Simulation summary

[an optimally tuned hybrid (PBE-based, with a spin-orbit correction)] H3 O3 Sc1 Y2 (Imm2): computed band gap indirectness (E_dir − E_g) from the optimally tuned hybrid = 0.18 eV
[an optimally tuned hybrid (PBE-based, with a spin-orbit correction)] H4 N4 Re1 V1 (Pmma): computed band gap indirectness (E_dir − E_g) from the optimally tuned hybrid = 0.17 eV
[an optimally tuned hybrid (PBE-based, with a spin-orbit correction)] InAl2F7 (Pmc21): computed band gap indirectness (E_dir − E_g) from the optimally tuned hybrid = 0.91 eV
[an optimally tuned hybrid (PBE-based, with a spin-orbit correction)] Ga1 Li1 Pt1 Ti1 (F-43m): computed band gap indirectness (E_dir − E_g) from the optimally tuned hybrid = 0.35 eV
[an optimally tuned hybrid (PBE-based)] Ni2In-type CaF2 (P6_3/mmc): computed band gap indirectness (E_dir − E_g) from the optimally tuned hybrid = 0.00 eV, tuned amount of Fock exchange in the short range = 43.3 %, ⟨r²⟩ − ⟨r⟩² of the Wannier function used for tuning = 0.64 Å²
[an optimally tuned hybrid (PBE-based, with a spin-orbit correction)] Al1 La1 O3 (I4/mcm): computed band gap indirectness (E_dir − E_g) from the optimally tuned hybrid = 0.06 eV
[an optimally tuned hybrid (PBE-based, with a spin-orbit correction)] H2 O2 Sc1 Y1 (I-42d): computed band gap indirectness (E_dir − E_g) from the optimally tuned hybrid = 0.33 eV
[an optimally tuned hybrid (PBE-based, with a spin-orbit correction)] Ag1 Al1 Cd1 Te4 Zn1 (I-4): computed band gap indirectness (E_dir − E_g) from the optimally tuned hybrid = 0.00 eV
[an optimally tuned hybrid (PBE-based, with a spin-orbit correction)] Pd3PtI4Br4 (P21): computed band gap indirectness (E_dir − E_g) from the optimally tuned hybrid = 0.05 eV
[an optimally tuned hybrid (PBE-based, with a spin-orbit correction)] CsCuPTeSe2 (P21/c): computed band gap indirectness (E_dir − E_g) from the optimally tuned hybrid = 0.22 eV
[an optimally tuned hybrid (PBE-based, with a spin-orbit correction)] Ba1 O6 Pb1 Sn2 (R3): computed band gap indirectness (E_dir − E_g) from the optimally tuned hybrid = 0.49 eV
[an optimally tuned hybrid (PBE-based, with a spin-orbit correction)] Al1 As1 O4 (Cmmm): computed band gap indirectness (E_dir − E_g) from the optimally tuned hybrid = 0.00 eV